Q: What does rev-vdW-DF2//r2SCAN+rVV10 give for the etch step (*O)3Ti(OH) + HCl(g) → (*O)3TiCl + H2O(g) (HCl replacing OH; Ti in place of the reacting Si atom) on (101)-oriented α-cristobalite SiO2 with 4.9 single surface silanol groups per square nanometer (1.63 nm² supercell) (remark: r2SCAN+rVV10 missed its lab check on barriers; a higher saddle may lie on the way; the saddle covers only a later part of the step)?
A: The kinetic barrier from the starting point of the reaction pathway is 0.26 eV, the transition state energy ETS referenced to the free reactants is -0.54 eV and the largest forward energy span between any two states of the reaction profile, including desorption is 0.58 eV.

Task: estimate the rev-vdW-DF2//r2SCAN+rVV10 result for the reaction AsH3 → AsH2* + H* (opening one of the surface's Si-Si bonds) on H-passivated Si(110) with a single H bonded to every outermost Si atom (1.25 nm² surface unit cell) (remark: r2SCAN+rVV10 missed its lab check on barriers).
Answer: activation energy Ea referenced to the adsorbed state 2.09 eV and ΔETS (vs. separated reactants) 1.94 eV

Q: What does r2SCAN+rVV10 give for the reaction Si-H* + SiMe3(NMe2) → Si-SiMe3* + HNMe2 (SiMe3(NMe2) = (dimethylamino)trimethylsilane) on Si0.5Ge0.5(100)-(2×1) slab with one H adsorbed on each atom of the surface dimers (1.22 nm² surface unit cell) (remark: this method missed its lab check on barriers; one random arrangement of the alloy)?
A: The activation energy Ea referenced to the adsorbed state is 1.19 eV and the ΔETS (vs. separated reactants) is 0.73 eV.

Task: estimate the rev-vdW-DF2//r2SCAN+rVV10 result for the reaction Mo(cht)(CO)2* + H2 → Mo(cht)(CO)2(H2) (which leaves the surface) on Mo(cht)(CO)2* on a-Si3N4 (4.3 NH2 and 4.3 NH per nm²), formed via Mo(cht)(CO)3 → Mo(cht)(CO)2* + CO (1.16 nm² surface unit cell) (remark: not checked against measurements; a lower path may exist; its edge-sharing tetrahedra may be unusually reactive; one patch of a glass that a learned potential made; the slab has a lower form).
Answer: activation energy Ea referenced to the adsorbed state 1.05 eV and ΔETS (vs. separated reactants) 0.97 eV